formula & symmetry & functional & result \\
\hline
Pb$_4$CdSe$_5$ & I4/mmm & DFT (PBEsol) & lowest ω$_{opt}$(Γ) (< 0 if imaginary) -39.91 cm⁻¹; absorption edge at α = 10 μm⁻¹ 1.334 eV; reflectance R at λ = 589 nm 58.70 %; optical constant n at 589 nm 5.688; absorption index k at 589 nm 3.219; optical constant n at 193 nm 1.149 \\
FeCo$_2$In & P4/mmm & DFT (PBEsol) & lowest ω$_{opt}$(Γ) (< 0 if imaginary) 92.68 cm⁻¹ \\
KInCl$_3$ & R3 & DFT (PBEsol) & lowest ω$_{opt}$(Γ) (< 0 if imaginary) 54.24 cm⁻¹; mean clamped-ion dielectric constant 3.543; long-wavelength index of refraction (isotropic average) 1.882 \\
Sc6ZnS2 & P-62m & PET-OMat-S (machine-learned potential) & lowest ω$_{opt}$(Γ) (< 0 if imaginary) 52.28 cm⁻¹ \\
PuMg2 & Fd-3m & DFT-LDA & lowest ω$_{opt}$(Γ) (< 0 if imaginary) 56.37 cm⁻¹ \\
HgClI & P2$_1$/m & r2SCAN+rVV10 & lowest ω$_{opt}$(Γ) (< 0 if imaginary) 28.69 cm⁻¹ \\
Ag2CdSnSe3Te & Cm & MACE-MPA-0+D3(BJ) (machine-learned potential) & lowest ω$_{opt}$(Γ) (< 0 if imaginary) 24.60 cm⁻¹ \\
ZnY$_2$Pd$_3$ & P4/mmm & HSE06 hybrid DFT & lowest ω$_{opt}$(Γ) (< 0 if imaginary) 59.40 cm⁻¹ \\
MoCo$_4$Pt & F$\bar{4}$3m & DFT (PBEsol) & lowest ω$_{opt}$(Γ) (< 0 if imaginary) 83.74 cm⁻¹ \\
TiNbAu$_8$Ag$_2$ & P4/mmm & PET-OMat-S (machine-learned potential) & lowest ω$_{opt}$(Γ) (< 0 if imaginary) 18.81 cm⁻¹ \\
BaCaSn2O6 & P4/mmm & SevenNet-0 (machine-learned potential) & lowest ω$_{opt}$(Γ) (< 0 if imaginary) -140.9 cm⁻¹ \\
LaMoN2 & R-3m & MACE-MPA-0 (machine-learned potential) & lowest ω$_{opt}$(Γ) (< 0 if imaginary) 99.87 cm⁻¹ \\